Calculated properties

With r2SCAN meta-GGA, we obtain for cubic CsGeI3 (remark: doubtful) an energy relative to the P4/mbm structure of 9.37 meV/atom.